* In5IrLa [P4/mmm, no. 123]: r²SCAN free-carrier plasma frequency 4.73 eV, r.m.s. Fermi speed 7.96 ×10⁵ m/s, ρλ 18.1 ×10⁻¹⁶ Ω m², lowest plasma frequency ω_p 4.00 eV, max. plasma freq. 5.06 eV, product of resistivity and electron mean free path along the most favourable axis 15.9 ×10⁻¹⁶ Ω m²